## Si at the Σ11 (332)[1-10] symmetric tilt grain boundary in bcc W, one solute atom per 0.94 nm²
DFT (PBEsol) results
remark: only its sign in r2SCAN was checked against measurements
free-surface minus interface segregation energy per solute atom (Rice-Wang, negative = embrittling), with the most stable site on either fracture surface: -1.11 eV

## TiAl3 (I4/mmm), Cr on Ti's site, rich limits set by the pure elements or spontaneous vacancies, ignoring other compounds
RPBE on r2SCAN geometries results
remark: not checked against measurements
dissolution energy of Cr from bulk Cr (Ti-rich): 1.14 eV
dissolution energy of Cr from bulk Cr (Al-rich): -0.42 eV

## beta-gallia, P_O defect, charge -1, at a 3-fold site of O, Cs symmetry, atom: the defect's P, with 5 Ga as neighbours
PBEsol at r2SCAN's lattice results
Einstein wavenumber ν̃_E in the stiffest direction with the remaining atoms held fixed: 456 cm-1

## SiO2 on biaxially strained Si0.75Ge0.25(001) (in-plane lattice constant of Si), Si dangling bond (backed by two Si and one Ge, a centre of the Pb family) with added F near the interface, 0.9 Å into the Si0.75Ge0.25 from interface 1
r2SCAN meta-GGA results
remark: one site in one model; the site was built around H, so may be tight; a lower structure may be missing; not checked against measurements
binding energy of F relative to a free F atom (positive if bound), charge state 0 before and after binding: 5.76 eV
Eb vs. free F atom (EF = EV of Si0.75Ge0.25, positive when bound): 5.76 eV
F removal energy referenced to the free atom at EF = (Ec + Ev)/2 of Si0.75Ge0.25 (positive if bound): 5.76 eV
binding energy relative to an isolated F atom with the Fermi level at the conduction band minimum of Si0.75Ge0.25 (positive = bound): 5.53 eV

## the gas-phase dissociative electron attachment e⁻ + GaMe3(NHMe2) → GaMe2(NHMe2)⁻ (as loosely held pieces) + CH3
CCSD(T)//ωB97X-D3(BJ) results
remark: not checked against measurements
thermodynamic threshold energy at 0 K: 2.82 eV

## clean Si(100)-p(2×2) (buckled dimers) + 13.5 F/nm², one impact of a neutral 25 eV Ne atom, incident along the normal, aimed at a point 0.1 Å from the highest Si atom, on a line that passes 1.30 Å from F 0.8 Å above the top and 1.50 Å from F 0.6 Å above the top, slab at 0 K
r2SCAN meta-GGA results
remark: not checked against measurements; one trajectory, not a mean
permanent energy change of the relaxed substrate and any sputtered or scattered species at rest, referenced to the unbombarded substrate and free projectile: 3.37 eV

## amorphous In-Zn oxide (In:Zn = 1:5), O atom (bonded to 4 Zn; 3.93 Å from the defect) at interstitial H (charge -1; as a hydroxyl; nearest metals Zn at 2.4 Å, Zn at 2.6 Å, Zn at 2.7 Å, Zn at 2.9 Å and Zn at 3.0 Å)
HSE06 on r2SCAN geometries results
remark: such values missed their lab check; a learned potential made the glass; it may ionize in a larger cell; metals trap two of the electrons, and in HSE06 such forms are almost never as stable as charge +1
oxygen-17 quadrupolar coupling C_Q: -1.90 MHz

## F at an interstitial site in amorphous In-Zn oxide (In:Zn = 1:3 at. ratio), mean over sites
HSE06 (relaxed in HSE06) results
remark: a learned potential made the glass; not checked against measurements; a lower hop is often missed; one hop doesn't show how mobile it is
minimum F jump barrier, charge state -1: 0.80 eV

## 2H-MoTe2 (P63/mmc) with I on 1% of the Te sites (2.6×10²⁰ cm⁻³), bulk layered crystal, periodic array of neutral dopants, at the undoped r2SCAN+rVV10 lattice, no spin-orbit coupling
LAK on r2SCAN+rVV10 geometries results
remark: the same calculation in HSE06 missed its lab check
optical mass m_opt of the unperturbed host bands filled to the same electron concentration: 0.571 m0
unscreened ħω_p (undoped host, rigid bands, same electron concentration): 0.792 eV

## H at an interstitial site in amorphous In-Ga oxide (In:Ga = 3:1 at. ratio), 180-atom sample no. 4
HSE06 (relaxed in HSE06) + transition-state theory with r2SCAN prefactors results
remark: a learned potential made the glass; the activation energy is too high, to judge by measurements; corrected for the glass's own relaxation
log10 of the diffusion prefactor in cm²/s (charge +1, 100 to 400 °C): -1.8

## a-GaZnO (Ga:Zn = 1:5), 11 O atoms (those within 4 Å of the defect) at an O vacancy holding one H (charge +1; as H on metal; the missing O was bonded to 1 Ga and 3 Zn; nearest metals Ga at 1.7 Å, Zn at 2.0 Å, Zn at 2.3 Å, Zn at 2.4 Å and Zn at 3.4 Å)
r2SCAN meta-GGA results
remark: not checked against measurements; a learned potential made the glass; without the cell's charged background, about 0.2 eV higher per unit of positive charge
average initial-state O 1s core-level binding energy shift relative to the same atoms in the defect-free structure: 0.28 eV

## wurtzite beryllia, (Cd_Be–V_Be) defect complex, in the lowest form on its migration path
r2SCAN meta-GGA results
remark: a rival form or path lies close; not checked against measurements
lowest principal value of the elastic dipole tensor for q = -2, EF = E_VBM (positive = expansive): 17.0 eV
middle principal elastic dipole moment at charge -2, Fermi level at VBM (sign convention: positive expands the crystal): 31.7 eV
largest elastic dipole eigenvalue at charge -2, Fermi energy at the valence-band maximum (positive if the lattice expands): 34.7 eV

## RuO2 (P42/mnm), Cl trapped at a vacancy of O
PBEsol on rescaled r2SCAN geometries results
remark: not checked against measurements; run without spin, though r2SCAN would give the crystal moments
log10 of the vacancy-to-host-atom ratio at which half of the chlorine is trapped at 100 °C: -83.1
log10 of the vacancy-to-host-atom ratio at which half of the chlorine is trapped at 400 °C: -46.0
log10 of the vacancy-to-host-atom ratio at which half of the chlorine is trapped at 800 °C: -28.8

## amorphous In-Ga-Zn-O (In:Ga:Zn = 2:3:1), Ga atom (bonded to 5 O; 3.91 Å from the defect) at an O vacancy with one H 2.0 Å away (charge -1; as H on metal; the missing O was bonded to 1 In and 2 Ga; the metals nearest to the vacant site are In at 1.5 Å, Ga at 2.0 Å, Ga at 2.6 Å, Zn at 3.3 Å and Ga at 3.4 Å)
HSE06 on r2SCAN geometries results
remark: such values missed their lab check; a learned potential made the glass; it may ionize in a larger cell; metals trap two of the electrons, and in HSE06 such forms are almost never as stable as charge +1
⁷¹Ga quadrupolar coupling constant C_Q: 17.7 MHz

## O vacancy near the interface of nitrided SiO2 on 4H-SiC(11-20), 0.6 Å into the amorphous SiO2 from interface 1, at a site bonded to 2 Si
HSE06 hybrid DFT results
remark: one site in one model; shallow levels aren't counted
equilibrium defect charge at EF − EV = 0, referenced to the 4H-SiC valence band: 2 e
q at EF = E_CBM (4H-SiC): 0.00 e

## polar orthorhombic (Pca21) HfO2 with Mg on 6.25% of the cation sites and Nb on 12.5% of the cation sites, stress-free, one quasi-random Hf26Nb4Mg2O64 cell, uniform polarization reversal with the polar and spacer layers swapping roles
r2SCAN meta-GGA results
remark: the same calculation in r2SCAN+rVV10 missed its lab check; real films switch at far lower fields
theoretical intrinsic coercivity from the steepest slope of the polarization-reversal path, forward: 12.2 MV/cm
intrinsic coercive field from the maximum slope of the switching path, backward: 20.3 MV/cm